Simulation summary

* m-zirconia, Nb incorporated on the Zr sublattice adjacent to an O vacancy, charge -2, spin 1/2, on the O site with 4 Zr at a mean 2.21 Å, about C1 symmetry, nucleus: O with 2 Zr at 1.99 to 2.08 Å and 1 Nb at 2.32 Å, 2.32 Å from the atom with the most spin: HSE06 integrated p spin density inside the atomic PAW sphere 0.003 electrons
* amorphous Ga-Zn oxide (Ga:Zn = 5:1), O atom (bonded to 3 Ga; 2.62 Å from the defect) at interstitial H (charge -1; as H on metal; nearest metals Ga at 1.5 Å, Ga at 2.5 Å, Ga at 2.8 Å, Ga at 2.9 Å and Ga at 2.9 Å): HSE06 on r2SCAN geometries (remark: such values missed their lab check; a learned potential made the glass; usually not the lowest form at this charge; includes a lasting rearrangement of the glass) C_Q(¹⁷O) 4.28 MHz
* dissociation of adsorbed MoOCl3 into adsorbed MoCl3 and O on Al-precovered Mo(110) (14.3 Al atoms per nm²), slab cell with a surface area of 1.12 nm²: optB88-vdW//rev-vdW-DF2 (remark: the same calculation in rev-vdW-DF2 missed its lab check on clean surfaces' barriers; it may split as it lands; further bonds break past the saddle) barrier height from the adsorbed reactant to the transition state 0.25 eV
* cubic diamond (carbon), substitutional N dopant adjacent to a substitutional Sn dopant, charge 0, spin 1/2, about Cs symmetry, nucleus: C with 4 C at 1.53 to 1.55 Å, 2.35 Å from the atom with the most spin: PBEsol on HSE06 geometries A_iso(¹³C) 13.8 MHz, dipolar part of the ¹³C hyperfine interaction, (A∥ − A_iso)/2 1.30 MHz, net spin within the atom's Voronoi cell 0.013 electrons
* a-InZnO (In:Zn = 1:2), O atom (bonded to 2 In and 2 Zn; 3.11 Å from the defect) at an O vacancy holding one H (charge -1; as H on metal; the missing O was bonded to 4 Zn; nearest metals Zn at 1.6 Å, Zn at 1.6 Å, Zn at 1.8 Å, Zn at 2.1 Å and Zn at 3.3 Å): LAK on r2SCAN geometries (remark: such values missed their lab check; a learned potential made the glass; it may ionize in a larger cell; metals trap two of the electrons, and in HSE06 such forms are almost never as stable as charge +1) C_Q(¹⁷O) -1.94 MHz
* GaAlAs2 (P-4m2) with a substitutional Si concentration of 3.4×10²⁰/cm³ (1.56% of As lattice sites), ordered-alloy model without spin-orbit coupling, periodic arrangement of neutral dopant atoms, undoped bulk r2SCAN cell dimensions: r2SCAN (remark: not checked against measurements) change in energy with doping of the lowest level arising from valence band edge splitting -0.323 eV, lowest-sublevel spectral weight of the split valence band edge E_v 10 %, shift of the second-lowest VBM sublevel (doped − undoped) 0.084 eV, second-lowest-sublevel spectral weight of the split valence band edge E_v 89 %
* palladium (Fm-3m), Br interstitial, most stable position, Br coordination: 6 Pd: r2SCAN (remark: run without spin, though r2SCAN would give the crystal moments; rough, from a coarse k-mesh) relaxation volume 30.0 Å³
* germanium (100)-(2×1) surface passivated with one SH and one H per dimer, SH groups in a line on one side of the dimer row, reaction S-H* + SiH3(NiPr2) → S-SiH3* + HNiPr2 (first ligand exchange), in-plane supercell area 1.28 nm²: rev-vdW-DF2//r2SCAN+rVV10 (remark: r2SCAN+rVV10 missed its lab check on barriers) activation energy from the adsorbed state 0.30 eV, transition-state energy relative to the separated reactants -0.19 eV, backward barrier from the adsorbed products 0.66 eV, overall barrier height, largest energy difference between any state and a later, higher one, counting desorption 0.39 eV
* low-cristobalite SiO2 (101) facet terminated by single silanols at 4.9/nm², N atom (in C6H18N3O3Zr; bonded to 2 C and Zr; one of 3 alike) of the adsorbed product of the step O-Zr(NMe2)3* + O3 → O-Zr(NMe2)2(NMeCH2-OOOH)* (earlier: Zr(NMe2)4 binds at O-H and loses NMe2 as HNMe2), areal coverage of 0.61 per square nanometer: r2SCAN ΔSCF on r2SCAN+rVV10 geometries (remark: not checked against measurements; the product may have lower forms) change in N 1s binding energy from that of N bonded to 2 C and Zr in tetrakis(dimethylamino)zirconium vapour 0.50 eV, initial-state N 1s binding-energy shift vs. N bound to 2 C and Zr in Zr(NMe2)4(g) 0.93 eV, ΔE_FS(N 1s) relative to N bonded to 2 C and Zr in gaseous Zr(NMe2)4 -0.43 eV
* h-BN (P63/mmc), C on B's site next to a vacancy of B, at the measured lattice, charge 0, spin 1, about Cs symmetry, nucleus: B with 3 N at 1.39 to 1.47 Å, 3.95 Å from the atom with the most spin: PBEsol on HSE06 geometries (remark: not fully relaxed) isotropic component of the boron-11 hyperfine interaction -4.13 MHz, ¹¹B anisotropic hyperfine constant b (A∥ = a + 2b) 3.03 MHz, boron-11 quadrupole coupling constant (QCC) 3.08 MHz, net spin within the atom's Voronoi cell 0.004 electrons
* cassiterite (tin dioxide), Cr incorporated on the Sn sublattice, charge +1, spin 1/2, about D2h symmetry, nucleus: Sn with 6 O at 2.05 to 2.14 Å, 3.72 Å from the atom with the most spin, mean of 4 alike: r2SCAN on HSE06 geometries (remark: the ground state is unsure) net spin within the atom's Voronoi cell 0.002 electrons
* otherwise H-covered Si(001)-2×1, reaction SiH2I2(g) → SiH2I* + I* (dissociative adsorption) at neighbouring atoms of two dimers in one row (bare Si and bare Si), 2.36 nm² cell: HSE06-D3(BJ)//r2SCAN+rVV10 (remark: r2SCAN+rVV10 missed its lab check on barriers; a barrierless path may exist) activation energy from the adsorbed state -0.02 eV, transition-state energy relative to the separated reactants -0.85 eV, reverse barrier 2.35 eV, energetic span of the reaction path (largest rise from any state to a later one) 0.00 eV
* amorphous In-Ga-Zn oxide (In:Ga:Zn = 2:1:3), O atom (bonded to 1 In, 1 Ga and 2 Zn; to 1 In, 1 Ga and 1 Zn without the defect; 3.12 Å from the defect) at an O vacancy holding two H (charge +2; as one H on metal and a hydroxyl; the missing O was bonded to 1 Ga and 3 Zn; nearest metals Zn at 1.9 Å, Zn at 2.0 Å, Zn at 2.3 Å, Ga at 3.1 Å and Zn at 3.4 Å): LAK on r2SCAN geometries (remark: such values missed their lab check; a learned potential made the glass) C_Q(¹⁷O) -3.51 MHz
* Zn–Te bond oxidation in Zn(OH)(H2O)2-TeH (ZnTe cluster model) by aqueous H2O2, reactants plus 3 explicit H2O, etchant conc. 1 M, multistep oxidative route: LC-ωPBE-D3(BJ)/SMD//B3LYP-D4 (remark: this method missed its lab check; the metal has fewer neighbors than in many solids, so may react far more easily than its film; the metal may hold too few waters; ωB97M-V's barriers on metals are below measured ones) overall free-energy barrier ΔG‡ (25 °C, largest climb from the reactants or any earlier minimum) 120.9 kJ/mol, log10 of the Eyring rate constant per bond (s⁻¹) at 25 °C and 1 M etchant -8.4
* corundum (alumina), Ca incorporated on the Al sublattice adjacent to Y incorporated on the Al sublattice, charge 0, spin 1/2, about C1 symmetry, nucleus: O with 3 Al at 1.87 to 1.98 Å and 1 Ca at 2.47 Å, with the most spin: PBEsol on HSE06 geometries isotropic hyperfine interaction with the oxygen-17 nucleus -25.9 MHz, ¹⁷O dipolar hyperfine coupling T (A∥ = a_iso + 2T) -72.6 MHz, nuclear quadrupole coupling constant of ¹⁷O -6.35 MHz, net spin within the atom's Voronoi cell 0.460 electrons
* short-circuited Mo(110)/Pca2_1-Hf0.5Zr0.5O2(001)/Mo(110) heterostructure, 8 cation planes thick, ordered alloy, bcc Mo strained to fit the film, abrupt single-domain model, polarization counted from cubic fluorite, with V in place of all the outermost cations and 1/2 O added for each outermost cation at its top interface, polarized toward the top interface, at the interface that the polarization points toward: r2SCAN+rVV10 (remark: not checked against measurements; the film reconstructed here) film–electrode spacing, measured from the outermost cations to the first electrode plane 2.44 Å, buckling of the first electrode layer 0.29 Å, Bader charge per unit area of the electrode half nearer the interface 5.14 e/nm², average Bader charge of the film's outermost O atoms -1.12 e, maximum height of the film's O atoms above its outermost cation plane 1.31 Å
* oxidative addition Pt(CH2CHCH2)2(g) + N2H4(g) → Pt(CH2CHCH2)2(NH2)2(g): ωB97M-V//ωB97X-D3(BJ) (remark: this method missed its lab check on activation energies; spin-contaminated) enthalpy barrier at 298 K with respect to the free reactants on the singlet potential energy surface 223.2 kJ/mol
* pristine TiN (100) facet, surface Ti atom (bonded to 5 N, and to Cl of the adsorbate; 0.1 Å above the adsorbate-free surface's top heavy atom; one of 2 alike) beside the adsorbed product of the step TiCl3* → TiCl2* + Cl* (earlier: TiCl4 dissociates at its bond to Cl), areal coverage of 0.86 per square nanometer: r2SCAN ΔSCF on r2SCAN+rVV10 geometries (remark: its lab check passed, but had no case like this; its calibration, in a metal, may not carry over; the product may have lower forms) Ti 2p3/2 BE (vs. E_F, one-point calibration to experiment) 455.32 eV
* gaseous AsEt, name: ethylarsenic: binary-encounter-Bethe (BEB) theory on G0W0 levels//ωB97X-D3(BJ) (remark: not checked against measurements) total electron ionization cross section at 70 eV 10.4 Å², total electron ionization cross section at 100 eV 9.79 Å², total electron ionization cross section at 200 eV 7.38 Å², total electron ionization cross section at 500 eV 4.16 Å², total electron ionization cross section at 1000 eV 2.48 Å²
* Ruddlesden-Popper Sr5Ti4O13 in which potassium occupies 2 of the Sr sites and tantalum occupies 2 of the Ti sites in each 2-formula-unit cell, most stable configuration found, zero-stress relaxation, SG C2, axes a ≤ b as in the ideal Ruddlesden-Popper cell: r2SCAN+rVV10 (remark: this method missed its lab check; the cell is polar, so this may be a frozen ferroelectric's response) soft-mode wavenumber along a 85 1/cm, soft-mode frequency along the b axis 85 1/cm, soft TO mode frequency for E ∥ c 106 1/cm, proportion of the ionic dielectric response along a arising from the soft phonon 0.23, proportion of the ionic dielectric response along b arising from the soft phonon 0.12, Δε_soft/ε_ion along c 0.20
* HCOOH on Ru(0001) at an initial Cp coverage of 1.3 nm⁻², slab cell with a surface area of 1.59 nm²: rev-vdW-DF2 minimum adsorbate–surface O–Ru distance 2.19 Å, d_max(O-C) within the adsorbate 1.31 Å, carbon–hydrogen bond length in the adsorbate 1.10 Å, oxygen–hydrogen bond length in the adsorbate 1.04 Å
* clean InAs(110) slab, etch step SF4(g) → 2 F (each on 1 In) + SF2 (on 1 As) (SF4 breaking its S-F bond), 1.57 nm² slab cell: ωB97M-V//r2SCAN+rVV10 (remark: not checked against measurements; the saddle may be that of another motion) E_a from the initial state of the path 0.19 eV, transition-state energy relative to the separated reactants -0.27 eV, reverse barrier 0.97 eV
* CpHf(NMe2)3 + clean Cu(100) adsorption system, undissociated, 0.99 molecules/nm²: rev-vdW-DF2 (remark: the same calculation in r2SCAN+rVV10 missed its lab check) adsorption energy E_ads (negative = exothermic) -1.08 eV
* the gas-phase ligand exchange Nb(CH3)3Cl2 + BH3 → NbH(CH3)2Cl2 + BH2CH3: transition-state theory with Eckart tunneling on ωB97M-V//ωB97X-D3(BJ) (remark: not checked against measurements; part of the path wasn't followed, so the barrier may be higher) log10 of the bimolecular rate constant in cm³/(molecule·s) at 100 °C (high-pressure limit) -16.4, log10 of the bimolecular rate constant in cm³/(molecule·s) at 200 °C (high-pressure limit) -15.6, log10 of the bimolecular rate constant in cm³/(molecule·s) at 300 °C (high-pressure limit) -15.0, log10 of the bimolecular rate constant in cm³/(molecule·s) at 400 °C (high-pressure limit) -14.6